Calculated properties

Compound  Symmetry  Method  Remark  Formation energy per atom [eV atom⁻¹]
LaZrAs  P4/nmm  r2SCAN meta-GGA  -  -1.13
Rb2TeBr6  I4/m  DFT-LDA  doubtful: it includes the strain energy of another functional's geometry  -1.32